Calculated properties

r²SCAN gives orthorhombic Sc₂Co₂Sn intermetallic in Immm a μ0M of 0.15 T and a spin polarization of the density of states at the Fermi level of -8 %.
r2SCAN+rVV10 predicts that tetragonal strontium manganese arsenide (Sr₄MnAs₄) in P4₂/nmc has a μ0M of 0.13 T and a spin polarization of the density of states at the Fermi level of 100 %.